Calculated properties

Ag₂Pd₅Sc (100) (space group No. 139), 6.0 Å film | MACE-MPA-0 (machine-learned potential) | surface energy: 1.33 J m-2